Computed values

β-Ga2O3 in C2/m, In on Ga's site next to N on O's site | r2SCAN meta-GGA | metastable ε(+2/+3) − Ev -0.41 eV | metastable ε(+1/+2) − Ev -0.41 eV
Ba2SmCu3O6 in P4/mmm, (001) surface, ending in Cu over 2 O | r2SCAN meta-GGA | work function Φ 5.8 eV